At the transition-state theory on optB88-vdW//r2SCAN+rVV10 (no better than guessing on published processes) level, the initial uptake of tricarbonyl(trimethylenemethane)ruthenium after the inhibitor acetylacetone (enol) (100 Pa; a layer with a one-molecule gap in each cell wherever it stays) on bare Ru(0001) surface relative to the AlN(0001) surface with NH2 on three quarters of its outermost Al atoms and NH3 on the remainder (precursor partial pressure 10 Pa) (remark: r2SCAN+rVV10 missed its lab check on sticking probabilities; first steps on ideal surfaces, not a film's selectivity; this approach missed its lab check on selectivity; uptake on AlN may be too low; uptake on Ru(0001) is rough) shows a log10 of the relative uptake rate on Ru(0001) versus AlN at 150 °C of 16.8, a log10 of the relative uptake rate on Ru(0001) versus AlN at 250 °C of 13.9 and a log10 of the relative uptake rate on Ru(0001) versus AlN at 350 °C of 11.6.
According to PBEsol ΔSCF on r2SCAN+rVV10 geometries, a C atom (bonded to 2 H and 2 C; one of 2 alike) of intact adsorbed tricarbonyl(1,3-cyclohexadiene)ruthenium on bare TiN(100) (coverage 0.86 per nm²) (remark: not checked against measurements; the hole is probably overscreened in this small cell; a charge-transfer final state, so the main line may lie higher) has a core-level C 1s binding-energy shift (relative to C bonded to 2 H and 2 C in gaseous Ru(chd)(CO)3, after adding the adsorbate-free surface's work function) of -2.14 eV.
At the PBE0-D3(BJ)/SMD//B3LYP-D4 level, OH⁻ attack on Si(SiH3)(OH)2-H (a cluster representing silicon) with Si–H cleavage in water (extra explicit waters: 3, etchant: 1 M, mechanism: associative) (remark: this method missed its lab check) shows a Gibbs free energy of the reactant complex relative to the separated reactants at 25 °C of -13.7 kJ mol⁻¹, a Gibbs free energy change at 25 °C from the separated reactants to transition state 1 (Si-O bond-forming step) of 35.5 kJ mol⁻¹, a ΔG(INT1, adduct) at 25 °C relative to separated reactants of 12.9 kJ mol⁻¹, a Gibbs energy at 25 °C of the second transition state, where the silicon–hydrogen bond breaks, referenced to infinitely separated reactants of 27.3 kJ mol⁻¹, a free energy of intermediate 2, with the bond cleaved and a new group on the centre, relative to the isolated reactants at 25 °C of -0.7 kJ mol⁻¹ and a TS3 free energy referenced to the free reactants (H transfer, 25 °C) of 3.6 kJ mol⁻¹.
At the hybrid DFT (HSE06) level, the vacancy–nitrogen complex (V(C)–N(C)) in 4H-SiC (4H polytype, charge 0, spin 1/2, on the hexagonal site of C and the quasi-cubic site of C, about Cs symmetry, nucleus: Si with 2 C at 2.01 Å and 3 Si at 2.37 to 2.63 Å, 2.63 Å from the atom with the most spin) (remark: the isotropic part lacks core polarization) shows a smallest-magnitude principal value of the ²⁹Si hyperfine tensor of 70.2 MHz, a ²⁹Si principal hyperfine coupling constant (intermediate in magnitude) of 90.6 MHz and a largest-magnitude principal value of the ²⁹Si hyperfine tensor of 99.8 MHz.
According to r2SCAN+rVV10, monoclinic HfO2, space group P21/c, doped with lanthanum (6.25% of cation sites) and containing 1.56% compensating oxygen vacancies (zero external stress, random alloy modelled by one Hf30La2O63 SQS) has an effective coordination number around La of 6.1, an average first-shell bond length of La of 2.356 Å, an effective coordination number around Hf of 6.6, an average first-shell bond length of Hf of 2.127 Å, an effective coordination number around O of 3.4 and an average first-shell bond length of O of 2.133 Å.
According to DFT-LDA, polar o-Hf0.5Zr0.5O2 with 18.8% of the cations replaced by Al and 4.69% of the O sites left vacant as compensation (zero stress, single Hf13Zr13Al6O61 SQS, single domain, axis 1 ∥ long axis, axis 3 ∥ P (fluorite reference)) (remark: not checked against measurements) has a C11 of 330 GPa, a C22 of 341 GPa, a C33 of 321 GPa, a C23 of 118 GPa, a C13 of 102 GPa and a C12 of 129 GPa.
According to optB88-vdW//rev-vdW-DF2, orthorhombic Hf2P in Pnnm, No. 58 (remark: not checked against measurements) has an enthalpy of formation at 298 K from solid Hf and black phosphorus (harmonic approximation) of -0.992 eV/atom.
According to HISS, an O vacancy in amorphous In-Ga oxide (In:Ga = 1:2) (mean over sites, Fermi level at the conduction band minimum, against ½O2) (remark: a learned potential made the glass; not checked against measurements; some of its traps are shallow in r2SCAN, and may ionise in a larger cell) has an energy of formation for charge state 0 of 4.00 eV.
According to r2SCAN + harmonic transition-state theory, a C3≡Si• dangling bond near the SiO2/4H-SiC polar-face interfaces, model 3 (0.6 Å into the 4H-SiC from interface 1, the Si face, (0001), of 4H-SiC against SiO2, total charge 0, reaction: Si• + H2 → Si-H + H) (remark: one path at one site in one model; the released atom ends up bonded, not free; the reactants have a lower arrangement; only H's modes are counted; no tunnelling; the same calculation in HSE06 missed its lab check) has a factor by which the forward reaction is faster with hydrogen than with deuterium at 125 °C of 3.8 and a factor by which the forward reaction is faster with hydrogen than with deuterium at 400 °C of 2.7.
At the DFT (r2SCAN) level, ZnO (space group P63mc) doped with 1.2×10²¹ cm⁻³ Br (2.78% of the O sublattice) (regularly spaced neutral dopants, constrained to the pristine r2SCAN cell, no SO coupling) (remark: the same calculation in HSE06 missed its lab check) shows a computed doping-induced band gap change between the host-like band edges of 0.010 eV.
At the PBE0-D3(BJ) on r2SCAN+rVV10 geometries level, the reaction Al-N + H2 → Al-H + H-N of one molecule with one Al-N bond in AlN glass (at one 2.06 Å bond picked as typical, with the attacked Al bonded to 4 N, and the leaving N to 5 Al at angles of 90°, 96°, 110° and 154° to the bond) (remark: a learned potential made the glass; the molecule falls apart with no barrier) shows a computed band gap Eg of the simulation cell (Γ point, product) of 4.41 eV.
According to rev-vdW-DF2 with HSE06 band edges, tantalum in an interstitial position (Ta(i)) in 2H-WSe2 in P63/mmc, No. 194 (Δμi = 0 for all elements, relative to the elemental phases) (remark: a lower state may be missing; not checked against measurements) has an E_form (EF at midgap) of 5.22 eV and a most stable charge state with the Fermi level at midgap of 2 e.
According to DFT (r2SCAN), F-43m SiGe containing 3.7×10²⁰ cm⁻³ of Tl_Ge defects (1.56% of Ge sites) (ordered alloy, neutral dopants in a periodic supercell, undoped r2SCAN lattice parameters, without SOC) (remark: not checked against measurements) has a number of delocalised holes introduced per dopant of 1.
According to ωB97M-V//ωB97X-D3(BJ), the gas-phase dissociation GaH3(py)⁻ → GaH3⁻ + pyridine (py: pyridine) (remark: not checked against measurements) has a 0 K dissociation energy of 1.27 eV.
According to rev-vdW-DF2, the band of the umbrella of GeH3 bonded to Si (one mode per cell) at the reacting site after the step GeH4(g) → GeH3* + H* (at an adatom and the nearest rest atom (bare Si and bare Si)) on clean Si(111)-2×2 with adatoms (simulation cell of 1.5 nm²) (remark: the product may have lower forms) has a vibrational frequency in the harmonic approximation of 747 cm-1.
According to ωB97M-V//ωB97X-D3(BJ), gaseous GeMe2I2 (name: diiododimethylgermane) has a proportion of I 5p character in the vertically ionised molecular orbital of 99 % and an RMS radius of the orbital vacated by vertical ionization of 2.5 Å.
At the harmonic transition-state theory on optB88-vdW//rev-vdW-DF2 level, the reaction SiCl2N(C(CH3)(NCH3))(CH3)* → SiClN(C(CH3)(NCH3))(CH3)* + Cl* on Si-terminated MnP-type RhSi(011) (axes b < a < c) (remark: the same calculation in rev-vdW-DF2 missed its lab check on barriers) shows a lg(k_fwd/s⁻¹) at 200 °C of 11.9, a lg(k_fwd/s⁻¹) at 300 °C of 12.0, a lg(k_fwd/s⁻¹) at 400 °C of 12.1 and a log10 of the reverse rate constant in s⁻¹ at 300 °C, per site at unit coverages of 6.8.
According to rev-vdW-DF2, H2 on Si-terminated TaSi2(10-12) (remark: this method missed its lab check) has an energy of adsorption (negative = exothermic) of -0.06 eV.
At the DFT (PBEsol) level, rocksalt MgO with 8 Mg replaced by Be in a supercell of 16 formula units (space group P1, single quasi-random configuration, relaxed stress-free cell) (remark: not checked against measurements; the rock-salt cell is probably only metastable) shows a computed bandgap of 4.3 eV.
According to r2SCAN+rVV10 with HSE06 band edges + a hydrogenic model with r2SCAN's band mass, silicon in an interstitial position (Si(i)) in alpha-Sb2Te3 (at the chemical-potential limit giving the lowest formation energy, Δμ(Si) = -0.02 eV (elemental reference)) (remark: an unsure finite-size correction; a lower state may be missing; not checked against measurements) has a formation energy (charge +1, Fermi level at VBM) of 1.64 eV and a formation energy (charge 0, Fermi level at VBM) of 2.07 eV.
At the DD-r2SCAN level, gallium on the nitrogen site (Ga(N)) in wurtzite GaN (N↑ − N↓ equivalent to 2 μB at q = 0 and 1 μB at q = -1) (remark: from an extrapolated curve; such barriers missed their lab check, and real ones can be far lower) shows an electron capture barrier Eb (classical, CCD, initial charge state q = 0) of 0.04 eV.
According to ωB97M-V//ωB97X-D3(BJ), the formation of Cl⁺ and Al(SiCl3)Cl by cleavage of the rearranged molecular ion Al(SiCl3)Cl2⁺ in the gas phase (remark: not checked against measurements) has a 0 K dissociation energy of 8.80 eV.
According to LAK on r2SCAN geometries, the P6₃mc phase of GaN with 1.39% of its nitrogen atoms replaced by tellurium (6.1×10²⁰ cm⁻³) (regularly spaced neutral dopants, constrained to the pristine r2SCAN cell, no SO coupling) (remark: the same calculation in HSE06 missed its lab check) has a computed doping-induced band gap change between the host-like band edges of -0.059 eV.
According to hybrid DFT (HSE06), H_i near the SiO2/Si0.5Ge0.5(001) interface, Si0.5Ge0.5 coherently strained to Si (amorphous SiO2 layer, 5.6 Å away from interface 1, bonded to 1 oxygen when the charge is +1 and to 1 silicon when it is -1) (remark: one site in one model; one charge is only metastable; its depth differs with its charge; this method missed its lab check) has a (0/-1) charge transition level above the VBM of Si0.5Ge0.5 of -0.21 eV, a trap depth below the Si0.5Ge0.5 conduction band edge, 0/-1 transition of 0.94 eV, an ε(0/-1) − E_VBM, a-SiO2 of 4.12 eV and an E_CBM(a-SiO2) − ε(0/-1) of 3.35 eV.
According to hybrid DFT (HSE06), chromium in an interstitial position (Cr(i)) in cubic Sc2O3 (remark: a lower state may be missing; a further charge may be stable; this method missed its lab check) has a lowest stable defect charge state of 0.00 e.
At the ωB97M-V/SMD//B3LYP-D4 level, the aqueous cleavage of the Si-Ge bond of SiH2(GeH3)-GeH3 (a cluster model of SiGe) by HF with acetic acid (3 further explicit waters, etchant at 1 mol/L, its parts already together, associative path) (remark: this method missed its lab check; ωB97M-V's barriers for Ge and SiGe are far above those from measured etch rates) shows a Gibbs energy of activation at 25 °C taken as the largest increase from the reactants or any preceding minimum of 89.8 kJ mol⁻¹ and a log10(k_Eyring/s⁻¹) per bond at 25 °C with 1 mol/L pre-associated etchant of -2.9.
According to r2SCAN+rVV10//rev-vdW-DF2, CH3CCH adsorbed on the Al/Co termination of CoAl(110) (remark: the same calculation in rev-vdW-DF2 missed its lab check on binding energies; the slab's lower magnetic state isn't used) has a G_ads (harmonic), 10 Pa, 200 °C of -2.00 eV, a G_ads (harmonic), 10 Pa, 300 °C of -1.73 eV and a G_ads (harmonic), 10 Pa, 400 °C of -1.47 eV.
At the HSE06 on r2SCAN geometries level, an In atom (bonded to 6 O; 2.83 Å from the defect) at interstitial H (charge +1; as a hydroxyl; nearest metals Ga at 2.4 Å, In at 2.7 Å, Ga at 2.8 Å, In at 2.8 Å and In at 2.8 Å) in a-In–Ga–Zn–O with cation ratio In:Ga:Zn = 4:2:3 (remark: such values missed their lab check, which had only other elements; a learned potential made the glass) shows a quadrupole coupling constant C_Q of ¹¹⁵In of -153 MHz.
According to DFT-LDA, t-ZrO2 (P42/nmc) (polar-phase (011) in-plane lattice, ε∥ = -2%, this phase in its lowest-energy epitaxial orientation) (remark: the same calculation in r2SCAN+rVV10 missed its lab check; functionals disagree widely) has a mean static k value at fixed strain of 41.2, an out-of-plane static permittivity at fixed strain, fourfold axis in plane of 66.6, an ε_min^S (static, smallest principal value) of 20.3, an intermediate principal component of the static permittivity tensor (clamped) of 36.7 and a largest eigenvalue of the static dielectric tensor at fixed strain of 66.6.
According to harmonic transition-state theory on RPBE//rev-vdW-DF2, cyclo[C(CHC)CHCCHCHCH]* + O* → cyclo[C(CHC)CCCHCHCH]* + OH* on Ru(10-11) (remark: the barrier may be too low, as DFT didn't follow the whole path) has a log10 k_fwd (s⁻¹ per site, unit coverages) at 200 °C of -4.0, a log10 k_fwd (s⁻¹ per site, unit coverages) at 300 °C of -1.0, a log10 k_fwd (s⁻¹ per site, unit coverages) at 400 °C of 1.1 and a log10 of the reverse rate constant in s⁻¹ at 300 °C, per site at unit coverages of 2.4.
According to RPBE, tetragonal WSi2 in I4/mmm, No. 139 (C11b crystal, compressed along [110], cell otherwise free to relax) has a compressive Cauchy stress at a compressive strain of 0.8% of 3.60 GPa, a compressive Cauchy stress at a compressive strain of 2% of 9.32 GPa, a compressive Cauchy stress at a compressive strain of 4% of 19.7 GPa, a compressive Cauchy stress at a compressive strain of 6% of 31.1 GPa, a compressive Cauchy stress at a compressive strain of 8% of 43.3 GPa and a compressive Cauchy stress at a compressive strain of 10% of 56.1 GPa.
At the r2SCAN-D4//ωB97X-D3(BJ) level, the gas-phase reaction e + GaHFCl → GaHCl + F⁺ + 2e (remark: not checked against measurements) shows a 0 K thermochemical threshold energy of 22.89 eV.